DFT results

Formula, Symmetry, System, Functional, Remark, Result, measured
V2CO, R3m, -, PET-OMAD-S (machine-learned potential), -, lowest ω_opt(Γ) (< 0 if imaginary) 230.1 cm⁻¹, -
ordered Ga₀.₆In₀.₄Bi, I-4m2, "biaxial ε∥ = +0.8%, (100) plane", DFT-PBEsol, -, average volume per atom 34.5 Å³ per atom, -
Ba₂Co₃S₅, Cmmm, -, optB88-vdW, not the ground state, average DOS within approximately ±0.2 eV of the Fermi level 0.856 states/eV per atom; spin polarisation near the Fermi level -76.95 %; highest spin moment of any atom 2.041 μB, -
BaSrCa₂S₄, Cmmm, -, DFT-PBEsol, -, average volume per atom 26.0 Å³ per atom, -
MgCu2SiSeTe3, Cm, "+2.25% biaxial strain in the (001) plane, other dimensions held", DFT-HSE06, -, calculated band-gap energy 1.51 eV, -
Bi₂Se₃ (dibismuth triselenide), P2₁/m, -, DFT-HSE06, -, calculated smallest direct gap 1.613 eV, "Bi2Se3 (tetradymite, R-3m): band gap 0.27 eV (298 K)"
La₄Ga₂O, I4/mmm, -, HSE03, -, lowest ω_opt(Γ) (< 0 if imaginary) 16.39 cm⁻¹, -
Sr2HgF6, Immm, -, TASK, doubtful, hole effective mass (harmonic mean over directions) 3.626 m_0, -
ZrSnTe4, I-4, on the lattice of TiSnTe4, DFT-r2SCAN, without LO-TO splitting, ω_max(Γ) 228 cm⁻¹, -
SiTe₂ (silicon ditelluride), I-42d, -, DFT-r2SCAN, -, calculated band-gap energy 1.36 eV, -
Ti5W3, Cmmm, -, DFT-PBEsol, -, average volume per atom 15.7 Å³ per atom, -
Pt3Se4Te2, C2/m, -, rVV10, -, Debye temperature (elastic) 205.3 K, -
BaSrS₂O₈, R-3, -, HISS+SOC, -, calculated smallest direct gap 8.956 eV; hole effective mass (harmonic mean over directions) 2.311 m_0; GH 22.66 GPa; aggregate Young's modulus Y (VRH) 58.57 GPa; elastic stiffness c11 80.73 GPa; elastic stiffness c12 37.77 GPa, -
Co₁₀TiAl, Imm2, -, GAM, doubtful, average volume per atom 11.6 Å³ per atom, -
SrRhAl₄Si₂, P4/mmm, -, DFT-r2SCAN, without LO-TO splitting, ω_max(Γ) 420 cm⁻¹, -
Be₂F₃I, Cm, -, rVV10, -, lowest ω_opt(Γ) (< 0 if imaginary) 50.55 cm⁻¹, -